Computed values

| Crystal | Space group | Case | Theory | Remark | Result |
|---|---|---|---|---|---|
| kesterite Ag₂SnTe₄Zn | - | - | r2SCAN | - | formation energy -0.27 eV/atom |
| AlCLuO | P6₃mc | - | PBEsol | - | static dielectric constant 18.7 |
| Fe₃PbSb₂ | P6̄m2 | - | PBEsol | - | transverse speed of sound in a polycrystal 2.189 km/s; elastic Debye temperature 276.6 K |
| ScInAlN3 | P3m1 | -2.25% uniaxial strain along [1-100] | PBEsol | - | lowest optical phonon at the zone centre (negative if imaginary) 129.2 cm⁻¹; mean lattice thermal conductivity at 300 K 10.17 W/(m K); lattice thermal conductivity across the c axis at 300 K 10.96 W/(m K); lattice thermal conductivity along the c axis at 300 K 8.600 W/(m K); mean lattice thermal conductivity at 300 K with a single isotope of each element 10.18 W/(m K) |
| Cl₂F₄HfK₂ | C2/m | - | PBEsol | - | shear modulus (Hill average) 10.28 GPa; Young's modulus (Hill average) 25.73 GPa; Poisson's ratio (Hill average) 0.251; longitudinal speed of sound in a polycrystal 2.917 km/s; transverse speed of sound in a polycrystal 1.682 km/s; elastic Debye temperature 203.2 K |
| TaWSe3Te | Pm | - | r²SCAN+D3(BJ) | - | density of states within about 0.4 eV of the Fermi level 0.397 states/eV per atom |
| Au₂In₂Pd | P3̄m1 | - | r2SCAN | - | density of states within about 0.2 eV of the Fermi level 0.353 states/eV per atom; Drude plasma energy (mean over directions) 7.474 eV; Drude plasma energy (in the basal plane) 7.366 eV; Drude plasma energy (along c) 7.684 eV; resistivity times mean free path, ρλ (mean over directions) 10.06 10⁻¹⁶ Ω m²; resistivity times mean free path, ρλ (in the basal plane) 10.05 10⁻¹⁶ Ω m² |
| C₂HfNbTa | Imm2 | +2% (001) biaxial strain | optB88-vdW | - | density of states within about 0.2 eV of the Fermi level 0.344 states/eV per atom |
| AgAl₃ | C2/c | lattice parameters set to CuAl₃ values | HISS | - | density of states within about 0.2 eV of the Fermi level 0.262 states/eV per atom |
| As₂AuCs₄Li | C2/m | - | GW (G0W0@r²SCAN) | - | calculated smallest direct gap 1.934 eV |
| F₆PdTl₂ | Fm3̄m | - | r2SCAN | - | lowest optical phonon at the zone centre (negative if imaginary) 44.17 cm⁻¹; mean electronic relative permittivity 2.981; long-wavelength refractive index (mean over directions) 1.727; birefringence (extraordinary less ordinary index) 0.000 |
| Pt₄Zn | I4/m | - | HISS | without LO-TO splitting | highest zone-center phonon frequency 188 cm-1 |